Calculations on a substitutional aluminum impurity at the platinum site (Al_{Pt}) (4-fold site) in Ba2Pt3AuGa4 [No. 115] (1 of 12 replaced) with PBEsol yield an electronic DOS in a window of about ±0.4 eV centered on the Fermi energy of 0.553 states/eV per atom. With HSE06, we obtain for a substitutional molybdenum impurity at the niobium site (Mo_{Nb}) in TaNb2C2 [No. 166] (1 of 14 replaced) an electronic DOS in a window of about ±0.4 eV centered on the Fermi energy of 0.333 states/eV per atom. Calculations on Cu substituting for Pt (6-fold site) in Pt3Se4 [I41/amd] (1 in 12) with HISS yield an electronic DOS in a window of about ±0.4 eV centered on the Fermi energy of 0.266 states/eV per atom. With MS-PBEl, we obtain for Ba3YSb2O9 [No. 164] an electronic DOS in a window of about ±0.4 eV centered on the Fermi energy of 0.082 states/eV per atom. With r2SCAN, we obtain for a neutral Pd vacancy (8-fold site) in Sc5RhPd4 [P4/mmm] (40-atom cell) an electronic DOS in a window of about ±0.4 eV centered on the Fermi energy of 0.652 states/eV per atom. Calculations on Ti4V3C2N5 [No. 2] with r2SCAN+D3(BJ) yield an electronic DOS in a window of about ±0.4 eV centered on the Fermi energy of 0.458 states/eV per atom. Calculations on Mg9Zr3Zn2Cu22 [No. 8] (two solute atoms near each other) with HSE06 yield an electronic DOS in a window of about ±0.4 eV centered on the Fermi energy of 0.332 states/eV per atom. Calculations on a neutral cobalt interstitial (Co_{i}) in CaRuCoSi2 [No. 119] (simulation box of 25 atoms) with r2SCAN yield an electronic DOS in a window of about ±0.4 eV centered on the Fermi energy of 0.499 states/eV per atom.